Simulation summary

| crystal | symmetry | theory | remark | K0 [GPa] |
|---|---|---|---|---|
| Hf4Al | I4/m | HSE06 hybrid DFT | - | 106 |
| Pd₂AgSn | P4/mmm, No. 123 | MACE-MPA-0 (machine-learned potential) | - | 103 |
| CdBe₂Zn₂Se₅ | R3m, No. 160 | SevenNet-l3i5 (machine-learned potential) | - | 57 |
| CsKRbLaI₆ | R3, No. 146 | SevenNet-0 (machine-learned potential) | - | 7 |
| Zn₄SSe₂Te | R3m, No. 160 | PET-OMat-S (machine-learned potential) | - | 53 |
| MgGd3O | Pm-3m | r2SCAN meta-GGA | not the ground state | 66 |
| Sn₅Ge₂Si₃ | R3m, No. 160 | PET-MAD-S 1.6 (machine-learned potential) | - | 52 |
| HfZrMo2N4 | P2/m | PET-MAD-S 1.6 (machine-learned potential) | - | 276 |